r2SCAN, of the electrons alone, at long wavelengths predicts that Al5N6 (Imm2) has an index of refraction (n) of 2.151 and an optical anisotropy Δn of 0.290.
r2SCAN, of the electrons alone, at long wavelengths gives Ag₂TaSbO₆ (C2/m) an index of refraction (n) of 2.080 and an optical anisotropy Δn of 0.125.
r2SCAN, of the electrons alone, at long wavelengths gives MgAl2O4 (I-42m) an index of refraction (n) of 1.625 and an optical anisotropy Δn of 0.044. Measurements on MgAl2O4 (spinel, Fd-3m) find a refractive index of 1.715 (single crystal, at 589 nm, pale pink gem).
r2SCAN, of the electrons alone, at long wavelengths gives Mg₂(CH₂O₂N)(BO₃) (Ama2) an index of refraction (n) of 1.451 and an optical anisotropy Δn of 0.089.